Calculated properties

Crystal & Symmetry & Case & Method & Remark & Result \\
\hline
Si-Si bond of the silicon cluster model SiH$_3$-SiH$_3$ undergoing oxidation by H$_2$O$_2$ in aqueous solution & - & reactants plus 4 explicit H2O, etchant conc. 1 M, multistep oxidative route & LC-ωPBE-D3(BJ)/SMD//B3LYP-D4 & this method missed its lab check; in ωB97M-V/SMD it lies below a neighboring minimum, so is no barrier from that side & Gibbs energy of the first transition state relative to the separated reactants (Si-O forms and 2 H transfers, 25 °C) 87.7 kJ/mol \\
an extra Sn atom in amorphous TiO2 & - & mean over cells' lowest sites & HSE06 on r²SCAN geometries & not checked against measurements; a learned potential made the glass; a charge between them is left out, as it didn't stay on the guest & transition level above valence band (+4/+2) 3.01 eV \\
(0001) face of ruthenium with 25% of its hcp hollows filled by oxygen in a 2×2 superstructure & - & F atom (in C4F5; bonded to C; F-C 1.39 Å; one of 3 alike) of reacted hexafluorobutadiene (split into F (on Ru) and C4F5 (on O and Ru)), θ = 0.99 nm⁻² & PBEsol ΔSCF on r²SCAN+rVV10 geometries & not checked against measurements; other products may be lower & core-level F 1s binding-energy shift (relative to F bonded to C in gaseous C4F6, a weighted mean over 6 such atoms, after adding the adsorbate-free surface's work function) -3.45 eV \\
beta-Si3N4 & P63/m & Si on N's site next to Si on N's site, charge -2, on the N site with 3 Si at 1.73 to 1.74 Å & DFT-r2SCAN & such values missed their lab check & initial-state N 1s binding-energy shift from the perfect crystal (one atom 2.6 Å from the defect's centre) -1.59 eV; initial-state N 1s binding-energy shift from the perfect crystal (one atom 3.5 Å from the defect's centre) -0.75 eV; initial-state N 1s binding-energy shift from the perfect crystal (mean over 2 atoms 3.8 Å from the defect's centre, the lower in value of 2 sorts there) -1.22 eV; initial-state N 1s binding-energy shift from the perfect crystal (one atom 3.8 Å from the defect's centre, the higher in value of 2 sorts there) -1.00 eV; initial-state N 1s binding-energy shift from the perfect crystal (one atom 3.9 Å from the defect's centre) -0.99 eV; initial-state N 1s binding-energy shift from the perfect crystal (mean over 2 atoms 4.1 Å from the defect's centre) -0.74 eV \\